| Formula | Symmetry | Functional | Result |
|---|---|---|---|
| K$_2$HBr | Pnma | r2SCAN+rVV10 | ΔE$_f$ -1.12 eV atom⁻¹ |
| cubic Ba$_2$HfO$_6$Ru | Fm$\bar{3}$m, no. 225 | HSE06 hybrid DFT | theoretical bandgap energy 0.96 eV |